Computed values

formula & system & functional & remark & ΔE for desorbing both volatile reaction products [eV] \\
\hline
hydroxylated wz-ZnO(0001) with 5.6 bridging OH per nm² & etch step *Zn + *OH + HF(g) + H2O(g) → *Zn-F + H2O(g) + H2O(g) (HF turning OH into H2O, with H2O as the proton's relay), cell area 1.08 nm² & HSE06-D3(BJ)//r²SCAN+rVV10 & not checked against measurements; a better way to the gas may need less; other bonds change too; the polar slab has an unscreened field & 2.52 \\
β-Ga₂O₃(010) hydroxylated to 5.8 terminal OH and 5.8 bridging OH per nm² & etch step *Ga + *OH + HCl(g) + H2O(g) → *Ga-Cl + H2O(g) + H2O(g) (HCl turning OH into H2O, with H2O as the proton's relay), cell area 1.37 nm² & rev-vdW-DF2//r²SCAN+rVV10 & not checked against measurements; a better way to the gas may need less & 1.81 \\